intermediate on the aqueous Br$_{2}$ oxidation pathway for the Al-P bond of the Al(OH)$_{2}$(H$_{2}$O)-PH$_{2}$ cluster representing AlP, 3 further explicit waters, etchant at 1 mol/L, multistep oxidation; at this point: with the bond whole and no new group other than water on the metal after the oxidant has split by ωB97M-V/SMD//B3LYP-D4 -> Al(central)–P(leaving) Wiberg index 0.44, partial charge on the central Al from IAO population analysis 1.39 e, net atomic charge of the leaving P from IAO population analysis 0.40 e
transition state 1 in the aqueous-phase Al–P scission of the AlP model cluster Al(OH)$_{2}$(H$_{2}$O)-PH$_{2}$ by H$_{3}$PO$_{4}$, 3 further explicit waters, etchant at 1 mol/L, a path on which the metal first binds the new group; at this point: Al-O forms and H transfer by ωB97M-V/SMD//B3LYP-D4 -> Al(central)–P(leaving) Wiberg index 0.82, partial charge on the central Al from IAO population analysis 1.30 e, net atomic charge of the leaving P from IAO population analysis -0.36 e, Wiberg bond index of the forming Al–O bond 0.24
the third intermediate in the aqueous cleavage of the Al-P bond of Al(OH)2(H2O)-PH2 (a cluster model of AlP) by H3PO4, 3 further explicit waters, etchant at 1 mol/L, a path on which the metal first binds the new group; at this point: with the bond whole and a new group other than water on the metal by ωB97M-V/SMD//B3LYP-D4 -> Al(central)–P(leaving) Wiberg index 0.36, partial charge on the central Al from IAO population analysis 1.38 e, net atomic charge of the leaving P from IAO population analysis 0.19 e